Task: estimate the DFT (LDA) result for CoFe₆Mn (space group P4/mmm, no. 123) (ordered P4/mmm structure with 0% unlike-atom pairs).
Answer: average DOS within approximately ±0.4 eV of the Fermi level 1.181 states/eV per atom, spin polarization near the Fermi level 17.38 % and largest atomic spin magnetic moment 2.167 μB

Q: What does GFN1-xTB (tight binding) give for TiMoS₄ (space group P3̄m1, no. 164) (biaxial ε_∥ = +3%, (0001) plane) (remark: doubtful: it relaxed to a cell whose proportions differ from the given one's by over 8%)?
A: The average DOS within approximately ±0.4 eV of the Fermi level is 0.510 states/eV per atom, the E_strained − E_unstrained is 17.02 meV/atom and the avg. in-plane stress (+ = tension) is 4.776 GPa.

Q: What does DFT-r2SCAN give for La-123 (La-123) (pressurized to 10 GPa)?
A: The average DOS within approximately ±0.4 eV of the Fermi level is 0.255 states/eV per atom.

Q: What does DFT-r2SCAN give for Ru₆ThLaB₄ (space group P6/mmm, no. 191)?
A: The average DOS within approximately ±0.4 eV of the Fermi level is 0.643 states/eV per atom.

Task: estimate the r2SCAN+SOC result for Mo₂Ta₂SeTe₇ (space group Pm, no. 6).
Answer: average DOS within approximately ±0.4 eV of the Fermi level 0.418 states/eV per atom

Q: What does DFT-r2SCAN give for In₆NP₃Sb₂ (space group P3m1, no. 156) (uniaxial [11̄00] strain of -0.8%) (remark: doubtful: the k-mesh, or the interpolation on it, may be too coarse)?
A: The average DOS within approximately ±0.4 eV of the Fermi level is 0.073 states/eV per atom.

Task: estimate the SCAN result for SnGe3Si2Sb8 (space group Pm).
Answer: average DOS within approximately ±0.4 eV of the Fermi level 0.286 states/eV per atom

Task: estimate the rev-vdW-DF2 result for As₂I₂F₁₁ (space group C2, no. 5).
Answer: average DOS within approximately ±0.4 eV of the Fermi level 0.171 states/eV per atom